Computed values

At the transition-state theory with Eckart tunneling on ωB97M-V//ωB97X-D3(BJ) level, the gas-phase ligand exchange Hf(N(CH3)2)4 + SiCl4 → Hf(N(CH3)2)3Cl + SiCl3N(CH3)2 (remark: not checked against measurements; a far lower saddle may exist; overstated, as the saddle lies below the reactants) shows a base-10 logarithm of the limiting high-pressure rate constant k$_{∞}$ in cm³ molecule⁻¹ s⁻¹ at 100 °C of -10.6, a base-10 logarithm of the limiting high-pressure rate constant k$_{∞}$ in cm³ molecule⁻¹ s⁻¹ at 200 °C of -11.9, a base-10 logarithm of the limiting high-pressure rate constant k$_{∞}$ in cm³ molecule⁻¹ s⁻¹ at 300 °C of -12.8 and a base-10 logarithm of the limiting high-pressure rate constant k$_{∞}$ in cm³ molecule⁻¹ s⁻¹ at 400 °C of -13.3.
According to transition-state theory with Eckart tunneling on ωB97M-V//ωB97X-D3(BJ), the gas-phase oxygen transfer Rh(acac)(cod) + N2O → RhO(acac)(cod) + N2 (acac: acetylacetonate, cod: 1,5-cyclooctadiene) (remark: this method missed its lab check on rates; needs a change of spin, so may be far slower; a far lower saddle may exist) has a log10 of the high-pressure-limit rate constant (cm³ molecule⁻¹ s⁻¹) for the triplet pathway at 100 °C of -36.5, a log10 of the high-pressure-limit rate constant (cm³ molecule⁻¹ s⁻¹) for the triplet pathway at 200 °C of -31.5, a log10 of the high-pressure-limit rate constant (cm³ molecule⁻¹ s⁻¹) for the triplet pathway at 300 °C of -28.2 and a log10 of the high-pressure-limit rate constant (cm³ molecule⁻¹ s⁻¹) for the triplet pathway at 400 °C of -25.9.
At the transition-state theory with Eckart tunneling on r²SCAN-D4//ωB97X-D3(BJ) level, the ligand-exchange pathway from MoH(O)$_{2}$I + SiH$_{4}$ to MoH$_{2}$(O)$_{2}$ + SiH$_{3}$I in the gas phase (remark: not checked against measurements) shows a base-10 logarithm of the limiting high-pressure rate constant k$_{∞}$ in cm³ molecule⁻¹ s⁻¹ at 100 °C of -24.9, a base-10 logarithm of the limiting high-pressure rate constant k$_{∞}$ in cm³ molecule⁻¹ s⁻¹ at 200 °C of -22.4, a base-10 logarithm of the limiting high-pressure rate constant k$_{∞}$ in cm³ molecule⁻¹ s⁻¹ at 300 °C of -20.8 and a base-10 logarithm of the limiting high-pressure rate constant k$_{∞}$ in cm³ molecule⁻¹ s⁻¹ at 400 °C of -19.6.
According to transition-state theory with Eckart tunneling on ωB97M-V//ωB97X-D3(BJ) (ωB97X-V for some structures), the reaction NiCl$_{2}$(g) + SiHCl$_{3}$(g) → Ni(SiCl$_{3}$)Cl(g) + HCl(g) (remark: not checked against measurements; needs a change of spin, so may be far slower; another path, which needs no crossing of spins, may set the rate) has a singlet-channel log₁₀[k$_{∞}$(100 °C)/(cm³ molecule⁻¹ s⁻¹)] of -27.0, a singlet-channel log₁₀[k$_{∞}$(200 °C)/(cm³ molecule⁻¹ s⁻¹)] of -24.2, a singlet-channel log₁₀[k$_{∞}$(300 °C)/(cm³ molecule⁻¹ s⁻¹)] of -22.3 and a singlet-channel log₁₀[k$_{∞}$(400 °C)/(cm³ molecule⁻¹ s⁻¹)] of -20.9.
According to transition-state theory with Eckart tunneling on ωB97M-V//ωB97X-D3(BJ), the gas-phase protolysis Ni(CH2CHCH2)Cp + CH3CH2OH → Ni(CH3CH2O)Cp + CH3CHCH2 (remark: this method missed its lab check on rates; needs a change of spin, so may be far slower; another path, which needs no crossing of spins, may set the rate) has a log10 of the high-pressure-limit rate constant (cm³ molecule⁻¹ s⁻¹) for the triplet pathway at 100 °C of -21.8, a log10 of the high-pressure-limit rate constant (cm³ molecule⁻¹ s⁻¹) for the triplet pathway at 200 °C of -20.3, a log10 of the high-pressure-limit rate constant (cm³ molecule⁻¹ s⁻¹) for the triplet pathway at 300 °C of -19.2 and a log10 of the high-pressure-limit rate constant (cm³ molecule⁻¹ s⁻¹) for the triplet pathway at 400 °C of -18.4.
According to transition-state theory with Eckart tunneling on PBE0-D3(BJ)//ωB97X-D3(BJ), the insertion reaction Sn(CH$_{3}$)$_{4}$ + SiF$_{2}$ → Sn(SiF$_{2}$CH$_{3}$)(CH$_{3}$)$_{3}$ in the gas phase (remark: the same calculation in ωB97M-V missed its lab check on rates; may be far slower at low pressure) has a base-10 logarithm of the limiting high-pressure rate constant k$_{∞}$ in cm³ molecule⁻¹ s⁻¹ at 100 °C of -23.1, a base-10 logarithm of the limiting high-pressure rate constant k$_{∞}$ in cm³ molecule⁻¹ s⁻¹ at 200 °C of -21.3, a base-10 logarithm of the limiting high-pressure rate constant k$_{∞}$ in cm³ molecule⁻¹ s⁻¹ at 300 °C of -20.0 and a base-10 logarithm of the limiting high-pressure rate constant k$_{∞}$ in cm³ molecule⁻¹ s⁻¹ at 400 °C of -19.1.
According to transition-state theory with Eckart tunneling on CCSD(T)//ωB97X-D3(BJ), the reaction of VCl$_{4}$ with CH$_{3}$OH to form V(CH$_{3}$O)Cl$_{3}$ and HCl in the gas phase (remark: the same calculation in ωB97M-V missed its lab check on rates; its basis overbinds saddles with such heavy atoms, so the barrier is probably too low) has a base-10 logarithm of the limiting high-pressure rate constant k$_{∞}$ in cm³ molecule⁻¹ s⁻¹ at 100 °C of -16.2, a base-10 logarithm of the limiting high-pressure rate constant k$_{∞}$ in cm³ molecule⁻¹ s⁻¹ at 200 °C of -15.6, a base-10 logarithm of the limiting high-pressure rate constant k$_{∞}$ in cm³ molecule⁻¹ s⁻¹ at 300 °C of -15.2 and a base-10 logarithm of the limiting high-pressure rate constant k$_{∞}$ in cm³ molecule⁻¹ s⁻¹ at 400 °C of -14.9.
At the transition-state theory with Eckart tunneling on ωB97M-V//ωB97X-D3(BJ) level, the gas-phase abstraction Rh(cod)Cp + F → Rh(cyclo[CH2CH2CHCHCH2CHCHCH])Cp + HF (cod: 1,5-cyclooctadiene) (remark: not checked against measurements; in ωB97M-V at 300 °C it's limited by collisions, so only an upper bound; overstated, as the saddle lies below the reactants) shows a base-10 logarithm of the limiting high-pressure rate constant k$_{∞}$ in cm³ molecule⁻¹ s⁻¹ at 100 °C of -9.3, a base-10 logarithm of the limiting high-pressure rate constant k$_{∞}$ in cm³ molecule⁻¹ s⁻¹ at 200 °C of -9.2, a base-10 logarithm of the limiting high-pressure rate constant k$_{∞}$ in cm³ molecule⁻¹ s⁻¹ at 300 °C of -9.2 and a base-10 logarithm of the limiting high-pressure rate constant k$_{∞}$ in cm³ molecule⁻¹ s⁻¹ at 400 °C of -9.2.